First-principles data

According to r²SCAN, Sr2AuZn3 (Fmmm) has a volume of 25.1 Å³ per atom.
At the r²SCAN level, Zn8Ag2Ir (Immm) shows a states at the Fermi level of 0.25 per eV per atom.
At the r²SCAN level, AlAgLi2 (F-43m) (remark: metallic, and in good metals electrons carry most of the heat) shows an electronic thermal conductivity by Wiedemann Franz at 300 K of 110 W/(m K), a bulk over shear modulus of 1.78, a longitudinal sound speed of 4.85 km/s, a transverse sound speed of 2.75 km/s, a mean sound speed of 3.06 km/s, a Debye temperature of 366 K and a minimum lattice thermal conductivity of 0.93 W/(m K).
At the r2SCAN+rVV10 level, SnCa3Cl2 (Immm) shows a states at Fermi level with spin-orbit coupling of 0.05 per eV per atom.